Computed values

HSE06 run on wurtzite AlN in P63mc, Be on Al's site next to interstitial H (remark: shallow levels aren't counted) finished: highest thermodynamically stable charge state = 0 e, minimum stable charge = -2 e
HSE06 run on HfO2 in Pca21, vacancy–vacancy complex (V_O–V_Hf) (remark: the host may rearrange around v_Hf–v_O(+2); a lower state of v_Hf–v_O(+2) may be missing; shallow levels aren't counted) finished: highest thermodynamically stable charge state = 2 e
HSE06 run on beta-Ga2O3 in C2/m, titanium–tin complex (Ti_Ga–Sn_Ga) (remark: shallow levels aren't counted) finished: highest thermodynamically stable charge state = 2 e, minimum stable charge = 1 e
HSE06 run on Si, carbon–germanium complex (C_i–Ge_Si) (remark: shallow levels aren't counted) finished: highest thermodynamically stable charge state = 1 e, minimum stable charge = -1 e
HSE06 run on monoclinic O2Zr, vacancy–carbon complex (V_O–C_O) (remark: C_O–v_O(+8) is lower with its parts further apart; the host may rearrange around C_O–v_O(+8); C_O–v_O(+8) may not be converged; shallow levels aren't counted) finished: highest thermodynamically stable charge state = 8 e
HSE06 run on 4H-CSi, carbon–phosphorus complex (C_i–P_C) (remark: P_C–C_i(+3) has rearranged away from the named sites; shallow levels aren't counted) finished: highest thermodynamically stable charge state = 3 e
HSE06 run on ordered Hf0.5Zr0.5O2 in Pc, yttrium–titanium complex (Y_Zr–Ti_Hf), an ordered alloy (remark: the host may rearrange around Ti_Hf–Y_Zr(+1); shallow levels aren't counted) finished: highest thermodynamically stable charge state = 1 e
HSE06 run on α-quartz SiO2 in P3221, Al on Si's site next to interstitial H (remark: shallow levels aren't counted) finished: highest thermodynamically stable charge state = 1 e
HSE06 run on wurtzite GaN in P63mc, B on Ga's site next to Sc on Ga's site (remark: shallow levels aren't counted) finished: highest thermodynamically stable charge state = 1 e, minimum stable charge = 0 e
HSE06 run on beta-N4Si3 in P63/m, silicon-on-nitrogen antisite defect (remark: shallow levels aren't counted) finished: highest thermodynamically stable charge state = 2 e, minimum stable charge = -1 e
HSE06 run on cubic diamond (C), sulfur–boron complex (S_C–B_C) (remark: shallow levels aren't counted) finished: highest thermodynamically stable charge state = 1 e, minimum stable charge = -1 e
HSE06 run on cubic O3Y2 in Ia-3, hydrogen–hafnium complex (H_i–Hf_Y) (remark: shallow levels aren't counted) finished: highest thermodynamically stable charge state = 2 e, minimum stable charge = -1 e
HSE06 run on alpha-Al2O3 in R-3c, zirconium–zinc complex (Zr_Al–Zn_Al) (remark: shallow levels aren't counted) finished: highest thermodynamically stable charge state = 2 e